DFT results

Q: What does M06-SX give for Pt3TeS3Se2 [P3m1, #156] (-3% (0001) biaxial strain) (remark: doubtful)?
A: The theoretical band gap is 0.59 eV.

Q: What does DFT-PBEsol give for RuRhPtAl [F-43m] (on the lattice of RuCoPtAl)?
A: The theoretical band gap is 0.00 eV.

Task: estimate the DFT-PBEsol result for AlCu3Ni [I4mm, #107] (at a pressure of 7.5 GPa).
Answer: theoretical band gap 0.00 eV

Q: What does B1WC give for CrPbZnMgO6 [R3, #146]?
A: The theoretical band gap is 1.47 eV.

Q: What does DFT-HSE06 give for Al3Ni2Ru [P4/mmm, #123]?
A: The theoretical band gap is 0.00 eV.

Task: estimate the DFT-HSE06 result for BiSc2LiO6 [R3, #146] (R3 atomic arrangement with 100% mixed pairs).
Answer: theoretical band gap 3.73 eV

Task: estimate the HSE06+D3 result for LiH3O2 [C2/m] (+0.75% biaxial strain in the (001) plane).
Answer: theoretical band gap 6.82 eV

Q: What does DFT-r2SCAN give for Mg3SnSe2Te2 [R3m]?
A: The theoretical band gap is 0.64 eV.

Task: estimate the rev-vdW-DF2 result for Pb2RbF5 [I4/mmm, #139].
Answer: theoretical band gap 3.83 eV

Q: What does DFT (LDA) give for 1T-vanadium(IV) sulfide (at a pressure of 6 GPa)?
A: The theoretical band gap is 0.00 eV.

Q: What does DFT-r2SCAN give for half-Heusler SnPtTi?
A: The theoretical band gap is 0.98 eV.

Q: What does DFT-r2SCAN give for ReSnS4 [Pmma, #51]?
A: The theoretical band gap is 0.00 eV.